First-principles data

Formula  Symmetry  System  Theory  Remark  Maximum eigenvalue of the electron effective mass tensor at the HSE06 level [m₀]
orthorhombic Mg2Zn2InNS4  Pca21, orthorhombic  carriers: electrons  DFT-HSE06  or more  50